Computed values

Si$_2$HCl$_5$ (P2$_1$/c, monoclinic) (+1.2% [001] uniaxial strain) was studied in r2SCAN+D3(BJ), where its direction-averaged hole mass m$_h$ (harmonic mean) equals 2.900 m_e.